First-principles data

[DFT-PBEsol] YPt₂Li in I4/mmm, No. 139: K0 = 114 GPa
[rVV10] MgGa2Te4 in R-3m: K0 = 29 GPa
[PET-OMAD-S (machine-learned potential)] Sc₃Al₂N₅ in Immm, No. 71: K0 = 218 GPa
[SevenNet-l3i5 (machine-learned potential)] HfV2C3 in P-3m1: K0 = 289 GPa
[PET-OMat-S (machine-learned potential)] NiCuAl2 in R3m: K0 = 122 GPa
[SevenNet-l3i5 (machine-learned potential)] Ti₆InSb₂ in P6̄2m, No. 189 (remark: doubtful: it relaxed to a cell whose proportions differ from the given one's by over 8%): K0 = 114 GPa
[PET-OMAD-S (machine-learned potential)] HfNbV₂C₄ in Pmm2, No. 25: K0 = 267 GPa
[DFT-PBEsol] BaLa₂Ag₃ in P4/mmm, No. 123: K0 = 45 GPa
[DFT-PBEsol] B₄PAsSb₂ in Pmm2, No. 25: K0 = 126 GPa
[DFT-PBEsol] CsRb4I4Cl in Immm: K0 = 11 GPa
[PET-OMat-S (machine-learned potential)] Mo3Ru2Cu3 in P-4m2: K0 = 219 GPa
[PET-MAD-S 1.6 (machine-learned potential)] NaLiS in P4₂/mmc, No. 131: K0 = 35 GPa
[SevenNet-l3i5 (machine-learned potential)] Hf₂TiO₆ in C2/m, No. 12: K0 = 140 GPa
[DFT-PBEsol] Nb₆NiAu in Pm3̄, No. 200: K0 = 199 GPa
[DFT-HSE06] CaRhNiPb₂ in I4̄m2, No. 119: K0 = 67 GPa
[DFT-PBEsol] SrPbS₂ in P4/mmm, No. 123: K0 = 57 GPa
[PET-MAD-S 1.6 (machine-learned potential)] Rb₂AgIrCl₆ in I4/m, No. 87: K0 = 34 GPa
[DFT-PBEsol] Ti3Co2Ni3 in P-62m: K0 = 189 GPa
[PET-MAD-S 1.6 (machine-learned potential)] Hf₄AlPC₂ in P6̄m2, No. 187: K0 = 151 GPa
[DFT-PBEsol] MoFe₃ in I4/mmm, No. 139 (remark: doubtful): K0 = 253 GPa
[DFT-PBEsol] Zn₂CuAl in Cmmm, No. 65: K0 = 102 GPa
[EAM (force field)] Ta₃Cu₂ in I4/mmm, No. 139: K0 = 127 GPa
[DFT-PBEsol] HfZrTaNbGe₂ in C2/c, No. 15: K0 = 162 GPa
[SevenNet-0 (machine-learned potential)] Ca₆SnPbNF in F4̄3m, No. 216: K0 = 42 GPa